Simulation summary

| Crystal | Space group | Case | Functional | Remark | Result |
|---|---|---|---|---|---|
| rhombohedral platinum nickel silicide (PtNi2Si4) | #166 | 9 GPa | PBEsol | - | lowest optical phonon at the zone centre (negative if imaginary) 83.14 cm⁻¹ |
| monoclinic Cd2Pb2Se3Te | #6 | - | PBEsol | - | formation energy -0.36 eV per atom |
| monoclinic CaClO2Sb | #11 | +2% isotropic strain within the (001) plane | PET-MAD-S 1.6 (machine-learned potential) | - | volume 19.7 Å³ per atom |
| monoclinic cesium gallium selenide (CsGaSe2) | #15 | - | r2SCAN+D3(BJ)-ATM | doubtful | mean electron effective mass 0.69 electron masses |
| rhombohedral lanthanum gold oxide (LaAuO2) | #166 | 8 GPa | TM | - | volume 18.0 Å³ per atom |
| trigonal HfSSe | #156 | 1/1 superlattice | HSE06+D3(BJ) | - | calculated band gap 1.42 eV |
| Sn4SSeTe2 | R-3m | at 1.5 GPa | LDA | without LO-TO splitting | highest zone-center phonon frequency 200 cm⁻¹ |
| orthorhombic tin zinc sulfide (SnZn4S5) | #44 | - | HSE06 | - | volume 22.1 Å³ per atom |
| CH3Cl | Cmc21 | at 1.5 GPa | optB88-vdW | - | calculated smallest direct gap 5.515 eV |
| tetragonal Au-Ag-Cu compound Au2AgCu | #123 | - | PBEsol | - | resistivity at 300 K 2.7 μΩ cm |
| La2NiP2 | I4/mmm | +3% biaxial strain in the (100) plane | HSE12s | - | volume 26.1 Å³ per atom |
| triclinic ZnC4H4SeS3 | #1 | - | r2SCAN | - | formation energy -0.08 eV per atom |
| hexagonal Ca-Cd-Sn compound CaCdSn | #186 | - | vdW-DF-cx | - | volume 25.7 Å³ per atom |
| tetragonal magnesium lanthanum gold germanide (MgLaAuGe2) | #119 | - | PET-MAD-S 1.6 (machine-learned potential) | without LO-TO splitting | highest zone-center phonon frequency 263 cm⁻¹ |
| hexagonal Fe-Co compound FeCo5 | #189 | - | PET-OMat-S (machine-learned potential) | - | lowest optical phonon at the zone centre (negative if imaginary) 148.4 cm⁻¹ |
| monoclinic mercury zinc cadmium selenide (HgZnCdSe3) | #9 | ε_[010] = -1%, uniaxial | r2SCAN | - | calculated smallest direct gap 0.619 eV |
| Y6Ge3SeS2 | C2/m | - | PBEsol | - | longitudinal speed of sound in a polycrystal 5.005 km/s; transverse speed of sound in a polycrystal 2.842 km/s; elastic Debye temperature 330.6 K |
| rhombohedral Lu2STe | #166 | - | r2SCAN | - | density of states within about 0.2 eV of the Fermi level 0.320 states/eV per atom; mean Fermi velocity 3.866 10⁵ m/s; Drude plasma energy (mean over directions) 2.368 eV; Drude plasma energy (in the basal plane) 2.760 eV; resistivity times mean free path, ρλ (mean over directions) 43.01 10⁻¹⁶ Ω m²; resistivity times mean free path, ρλ (in the basal plane) 32.37 10⁻¹⁶ Ω m² |
| monoclinic MgO8SnSrTi2 | #8 | - | MACE-MPA-0 (machine-learned potential) | - | volume 13.1 Å³ per atom |
| hexagonal calcium strontium chloride (Ca2SrCl6) | #189 | - | r2SCAN | - | calculated smallest direct gap 5.264 eV |
| cubic Pd-Zn compound Pd3Zn | #221 | -1.5% isotropic strain within the (001) plane | WC | - | calculated band gap 0.00 eV |
| hexagonal Zr-Os-Ga compound ZrOsGa | #189 | - | SevenNet-l3i5 (machine-learned potential) | - | formation energy -0.46 eV per atom |
| Mg6LaZr | P4/mmm | - | r2SCAN | - | resistivity from phonons at 300 K (in the basal plane) 36.65 μΩ cm; resistivity from phonons at 300 K (along c) 34.51 μΩ cm; electron-phonon coupling constant λ 0.415; electrons' mean free path at 300 K 5.607 nm |
| tetragonal calcium rhodium cobalt phosphide (CaRhCoP2) | #119 | +1.5% [110]/[001] shear strain | r2SCAN | - | lowest optical phonon at the zone centre (negative if imaginary) 146.4 cm⁻¹ |